Simulation summary

We ran r2SCAN+rVV10 on anatase TiO2 with 2 Er for Ti and 1 O vacancy in 16 formula units (lowest arrangement found, stress-free, space group P1) (remark: not checked against measurements; the anatase cell is probably only metastable) and found that its average Er bond length is 2.183 Å, its effective number of neighbours coordinating erbium is 5.7, its average Ti bond length is 1.934 Å and its effective number of neighbours coordinating titanium is 5.6.